Crystal, System, Theory, Remark, Result
monoclinic HfO₂ (1̄11) surface after fluorination (18.3 × 10¹⁴ F atoms/cm²), "C atom (bonded to O and 2 C; one of 2 alike) of intact adsorbed acetylacetone (enol), adsorption density 0.76 nm⁻²", r2SCAN ΔSCF on r2SCAN+rVV10 geometries, "not checked against measurements; the surface is metastable, as it has a lower form; a bond of the surface opens", "ΔBE(C 1s) vs. C bound to O and 2 C in Hacac(g), with bonds of 1.25, 1.43 and 1.50 Å to heavy atoms 1.97 eV; initial-state part of the C 1s shift (relative to C bonded to O and 2 C in gaseous Hacac, 1.25, 1.43 and 1.50 Å from its heavy neighbours) 3.25 eV; final-state (screening) part of the C 1s shift (relative to C bonded to O and 2 C in gaseous Hacac, 1.25, 1.43 and 1.50 Å from its heavy neighbours) -1.28 eV"
the gas-phase dissociative ionization e⁻ + TaF4(OH) → TaF3(OH) + F⁺ + 2 e⁻, -, B2GP-PLYP-D3(BJ)//ωB97X-D3(BJ), not checked against measurements, thermochemical onset at 0 K 23.42 eV
a-InGaZnO₄ (cooling rate 270 K/ps), "In atom (bonded to 5 O; 2.86 Å from the defect) at an O vacancy holding two H (charge 0; as two H on metals; the missing O was bonded to 2 In and 1 Ga; nearest metals Ga at 1.8 Å, In at 2.3 Å, Zn at 2.8 Å, In at 2.9 Å and Zn at 3.5 Å)", HSE06 on r2SCAN geometries, "such values missed their lab check, which had only other elements; a learned potential made the glass; includes a lasting rearrangement of the glass; the sign means little, as η is near 1", ¹¹⁵In quadrupole coupling C_Q (eQV_zz/h) 171 MHz
bare ruthenium(0001), "reaction [CHO2]* + HfCl4 → Cl* + [CHO2]HfCl3* at a full inhibitor layer of HCOOH (bound by HCOOH → CHO2* + ½ H2; 7.6 per nm²), surface cell area 1.57 nm², p = 10 Pa", transition-state theory on optB88-vdW//r2SCAN+rVV10, "not checked against measurements; from a constrained structure, not a true saddle; the top may be a constrained point on the way into the layer; with estimated vibrations", "Arrhenius parameter Ea for the rate constant from the adsorbed state at 250 °C 0.44 eV; log10 of the surface reaction rate constant relative to the adsorbed state, k in s⁻¹, T = 250 °C 8.9; log10 of the reverse rate constant in s⁻¹ at 250 °C 5.7; log10(forward TOF / s⁻¹) at 250 °C, without the back reaction 3.0"
Re on Zr's site in free-standing monolayer 1T-ZrS2, -, rev-vdW-DF2, such values missed their lab check, (0/-1) CTL above the VBM 1.05 eV; (0/-1) CTL below the CBM 0.09 eV; (0/-1) transition level referenced to vacuum -5.55 eV; (-1/-2) CTL above the VBM 1.43 eV; (-1/-2) CTL below the CBM -0.29 eV; (-1/-2) transition level referenced to vacuum -5.16 eV
clean AlN(101̄0), "surface Al atom (bonded to 3 N, and to Cl of the adsorbate; 0.1 Å below the adsorbate-free surface's top heavy atom) beside reacted BCl3 (split into BCl2 (on Al and N) and Cl (on Al)), adsorption density 1.08 nm⁻²", r2SCAN ΔSCF on r2SCAN+rVV10 geometries, "its lab check passed, but had no case like this; other products may be lower", binding energy offset of the aluminum 2p3/2 photoemission peak from the substrate's own peak 1.79 eV; initial-state contribution to the substrate-referenced aluminum 2p3/2 binding-energy shift 1.69 eV; ΔBE_final(Al 2p3/2) vs. substrate peak 0.10 eV
4H-SiC, "substitutional Cr impurity at the Si site, 4H polytype, charge -2, spin 2, on the quasi-cubic site of Si, about C3v symmetry, nucleus: C with 4 Si at 1.87 to 1.92 Å, 4.8 Å from the atom with the most spin, mean of 3 alike", r2SCAN on HSE06 geometries, -, Voronoi atomic spin population ρ 0.004 electrons
RhCp(CO)2 adsorbed on Rh(111) precovered with 1.3 (Cp) per nm², 1.57 nm² surface supercell, RPBE//rev-vdW-DF2, the same calculation in rev-vdW-DF2 missed its lab check on clean surfaces; it may split as it lands, Ead (negative = bound) -1.32 eV